Simulation summary

[mBEEF] Ag1 Pt2 Se3 (P-3m1), neutral Se-on-Pt antisite defect (Se_Pt) (6-fold site), 36-atom supercell, referenced to the pure elements: formation energy E_f = 1.6 eV
[HSEsol] Ge4 Mo1 Ti1 (F222), (110)-oriented surface, d_slab = 6.4 Å: workfunction = 4.5 eV
[DFT-r2SCAN] Au1 Ga1 Mg2 Sr1 (I4mm), substitutional Zn on the Mg site (Zn_Mg), 1 out of 10: lattice parameter c = 11.86 Å, mean dopant-site bond length (CN = 8) = 2.914 Å, volumetric strain based on volume per atom = -1.592 %
[LDA+U+SOC] UOSe (P4/nmm): largest atomic spin magnetic moment = 1.485 Bohr magnetons, maximum absolute local orbital moment = 3.523 Bohr magnetons [measured: ordered moment = 2.2 μB (for U, 4.2 K)]
[DFT-HSE06] S1 Sn1 Y2 (I41/amd): stiffness matrix element C33 = 172.5 GPa, stiffness matrix element C44 = 27.28 GPa, highest Γ-point phonon frequency of the simulation cell = 247.3 cm-1, VRH Poisson's ratio = 0.245, longitudinal acoustic velocity (polycrystalline average) = 4.861 km/s, polycrystalline shear wave velocity = 2.824 km/s
[DFT-PBEsol] In4 S3 Se1, freestanding sheet: directionally averaged hole effective mass (harmonic mean) = 3.931 m₀
[PBEsol+DMFT] Co6 Nb1 Ti1 (Fm-3m), neutral Nb-site vacancy (V_Nb), simulation box of 32 atoms: long-time d-shell moment in the paramagnet (maximum over sites) = 0.481 Bohr magnetons, largest unscreened (instantaneous) d-shell local moment = 1.734 Bohr magnetons
[optB88-vdW] TlCO2H, (001) film, about 9 Å thick, with S for the outermost O: valence band maximum below the vacuum level = 5.8 eV
[DFT-PBEsol] Hf1 Pt2 Se8 Ti1, freestanding sheet: CBM depth below vacuum = 4.5 eV
[HSE12] Mo1 Ni2 V4 W1 (Cmmm) (remark: doubtful: the cells may be in different spin or electronic states, so their differences needn't come from the stated change): DOS near E_F (about ±0.4 eV) = 0.718 states/eV per atom, energy of mixing ΔE_mix (reference states: V2MoNi and V2WNi, both in space group P4/mmm) = 5.971 meV atom⁻¹
[DFT-r2SCAN] P1 Si1 Te2 Y4 (P2/m), substitutional Sn on the Si site (Sn_Si), 1 out of 4: lattice parameter a = 7.284 Å, lattice constant b = 4.203 Å, lattice parameter c = 7.482 Å, mean dopant-site bond length (CN = 6) = 2.975 Å, volumetric strain based on volume per atom = 1.306 %
[SCAN+rVV10] Ac1 Na1 Te2 (R-3m), neutral interstitial Li (Li_i), 28-atom supercell, referenced to the pure elements (remark: doubtful: it includes the strain energy of another functional's geometry): formation energy E_f = 0.0 eV
[DFT-PBEsol] NiAs-type CoSb (P63/mmc), Ga substituting for Sb, 1 in 16: DOS near E_F (about ±0.4 eV) = 0.741 states/eV per atom
[DFT-PBEsol] Al3 Ca3 Ge2 Pd1 (P-62m) (remark: doubtful): DOS near E_F (about ±0.2 eV) = 0.399 states/eV per atom
[optB86b-vdW] Mo1 Nb2 Zn1 (P4/mmm), (110)-oriented surface, d_slab = 11.5 Å (remark: doubtful: it includes the strain energy of another functional's geometry): surface energy σ = 2.4 J m⁻²
[DFT-r2SCAN] Fe2 Ni3 Pt3 (Pmmm), neutral interstitial B (B_i), simulation box of 32 atoms: DOS near E_F (about ±0.4 eV) = 0.627 states/eV per atom, spin polarization around the Fermi energy = -58.59 %, total magnetization of the cell = 39.53 Bohr magnetons, largest atomic spin magnetic moment = 3.430 Bohr magnetons
[sX-LDA] Rb1 Sb1 (P212121), (001)-oriented surface, d_slab = 12.7 Å: CBM depth below vacuum = 1.5 eV
[DFT (LDA)] I6 La1 Na2 Tl1 (R3), neutral I-site vacancy (V_I) (site 2 of 2), 30-atom supercell, referenced to the pure elements (remark: doubtful: it includes the strain energy of another functional's geometry): formation energy E_f = 3.8 eV
[DFT-PBEsol] La3Pd2Sn4 (C2/m), (010) surface, 9.4 Å film: DOS near E_F (about ±0.2 eV) = 0.704 states/eV per atom
[DFT-PBEsol] Rb2K2LiAgAs2 (P-1): crystal density = 3.471 g/cc, ⟨d_NN⟩ = 2.974 Å, lattice parameter a = 5.963 Å, lattice constant b = 6.348 Å, lattice parameter c = 6.686 Å, avg. distance from Li to its 2 NNs = 2.503 Å
[OFR2] Al3 Pd2 Sc3 Si1 (P31m), substitutional Ag on the Pd site (Ag_Pd), 1 out of 12 (remark: doubtful: it includes the strain energy of another functional's geometry): substitution energy = 1.5 eV
[DFT-PBEsol] GaAlS2Se (Cm): electron band mass = 0.22 m₀
[PBEsol+SOC] Al5 Co2 Ir2 Ni1, film, in (110) orientation,, ~8 Å slab cut parallel to {101} of the tetragonal parent structure, with Ag occupying the outermost Al sites: DOS near E_F (about ±0.2 eV) = 0.570 states/eV per atom, largest atomic spin magnetic moment = 1.109 Bohr magnetons, maximum absolute local orbital moment = 0.040 Bohr magnetons
[DFT-PBEsol] Mg1 O8 Ta2 Zr1 (P2), neutral interstitial H (H_i), 24-atom supercell, referenced to the pure elements: formation energy E_f = 1.6 eV
[DFT-HSE06] As1 C2 Hf4 S1 (P-6m2), (11-20)-oriented surface, d_slab = 5.0 Å: workfunction = 3.6 eV
[PET-OMAD-S (machine-learned potential)] P4 Pd2 Sr1 (I4/mmm) (remark: without LO-TO splitting): highest phonon wavenumber at q = 0 (without LO–TO splitting) = 511 cm-1
[sX-LDA] scandium tribromide (ScBr3), substitutional Te on the Br site (Te_Br) in a sheet, 1 out of 24: calculated maximum gap around the Fermi energy = 1.573 eV, calculated energy gap between occupied and unoccupied states = 1.408 eV, total magnetization of the cell = 1 Bohr magnetons, largest atomic spin magnetic moment = 0.675 Bohr magnetons
[DFT (LDA)] As4 In6 P1 Sb1 (P3m1), neutral In-site vacancy (V_In) (site 2 of 6), simulation box of 36 atoms (remark: doubtful: the moment doesn't fit the electron count, so bands are partly filled on this k-mesh): calculated energy gap between occupied and unoccupied states = 0.000 eV
[rVV10] In7 Te10 (R32), substitutional Mo on the In site (Mo_In) (site 1 of 3), 1 out of 14 (remark: doubtful: it includes the strain energy of another functional's geometry): substitution energy = 3.0 eV
[rMS-RPBEl] Hf1 S8 Ti1 Zr2 (C222): atomic volume = 24 A^3/atom
[r²SCAN+rVV10] Al5 Ru6 Ta1 (C2/m), substitutional Au on the Ru site (Au_Ru) (next to 7 Al, 6 Ru and 1 Ta), 1 out of 18: DOS near E_F (about ±0.4 eV) = 0.514 states/eV per atom
[r²SCAN+rVV10] Ca2Ag5Zn5 (Pmmm), Y substituting for Ca (next to 10 Ag and 8 Zn), 1 in 4: DOS near E_F (about ±0.4 eV) = 0.429 states/eV per atom